Simulation summary

the gas-phase protolysis YCp3 + HCOOH → Y(HCOO)Cp2 + CpH
functional: ωB97M-V//ωB97X-D3(BJ)
remark: this method missed its lab check on transition metals' reaction enthalpies
ΔH_r(T = 298 K): -76.9 kJ/mol
Gibbs free energy of reaction at 100 °C and 1 bar: -88.3 kJ/mol
Gibbs free energy of reaction at 200 °C and 1 bar: -91.0 kJ/mol
Gibbs free energy of reaction at 300 °C and 1 bar: -93.5 kJ/mol
Gibbs free energy of reaction at 400 °C and 1 bar: -96.0 kJ/mol